Task: estimate the r2SCAN meta-GGA result for Cu$_2$ZnHfS$_4$ (001) (I$\bar{4}$2m).
Answer: E$_{surf}$ 0.35 J m-2

Task: estimate the r2SCAN+rVV10 result for the (001) surface of Y3Ge4 (Cmcm) (remark: perhaps lowered by a distortion).
Answer: E$_{surf}$ 1.11 J m-2

Q: What does GGA-PBEsol give for the (10-11) surface of Cu4S3 (P63/m)?
A: The E$_{surf}$ is 0.36 J m-2.

Task: estimate the r2SCAN meta-GGA result for kagome-staircase nickel orthovanadate (111).
Answer: E$_{surf}$ 1.15 J m-2